Computed values

- 2H-SiC (P63mc), +2.25% shear strain between [11-20] and [1-100]: PET-OMAD-S (machine-learned potential) energy difference ΔE with respect to the unstrained lattice 3.038 meV per atom, stress in shear 4.191 GPa
- Mg2NiN2 (C2/m), +3% biaxial strain in the (001) plane: PBEsol+DMFT maximum PM-phase persistent d-shell moment 0.057 Bohr magnetons, max. instantaneous d moment 1.056 Bohr magnetons, ratio of the quasiparticle effective mass to the band mass 1.252
- PtPdTe3S (P3m1): PBEsol+DMFT maximum PM-phase persistent d-shell moment 0.056 Bohr magnetons, max. instantaneous d moment 0.891 Bohr magnetons, ratio of the quasiparticle effective mass to the band mass 1.025
- LiGeP (P3m1): MS2 volume 18.9 Å3/atom
- pyrochlore Lu2Ti2O7, (001) biaxial strain, ε = -0.5%: OFR2 calculated minimum direct band gap 2.759 eV
- NaGaSe2 (P-3m1): DSH calculated minimum direct band gap 2.435 eV
- AlB2PAs2 (Imm2), uniaxial [010] strain of -1%: DFT-PBEsol energy difference ΔE with respect to the unstrained lattice 1.083 meV per atom, σ (uniaxial, tension positive) -2.181 GPa
- Ti3C2Ta (P63/mmc): SCAN+rVV10 volume 12.8 Å3/atom
- ordered SiTe1.5S0.5 (C2): DFT (LDA) formation energy per atom -0.15 eV atom⁻¹
- Mg2Al2S3Te2 (P-3m1): mTASK reciprocal of the direction-averaged inverse hole effective mass 0.387 m_0
- SbPSe (Immm): DFT-PBEsol volume 22.4 Å3/atom
- Ag2HgGeS3Te (Cm), (001) biaxial strain, ε = -1.5%: DFT-PBEsol energy difference ΔE with respect to the unstrained lattice 1.598 meV per atom, average in-plane stress (σxx + σyy)/2 (tensile > 0) -0.720 GPa
- Y2BiSbO8 (Cmmm): PBE0-1/3 calculated band gap 3.33 eV
- Li2Ca4PNSe2 (I4/mmm): vdW-DF reciprocal of the direction-averaged inverse hole effective mass 0.407 m_0, Γ-point frequency of the computational cell's topmost phonon branch 670.8 cm⁻¹
- FeNi3 (P4/mmm), constrained to the FePt3 lattice: MACE-MPA-0 (machine-learned potential) Γ-point frequency of the computational cell's topmost phonon branch 125.1 cm⁻¹
- Pt5ZnAl2 (Cmmm): DFT-PBEsol (remark: without LO-TO splitting) top zone-centre optical mode 263 cm⁻¹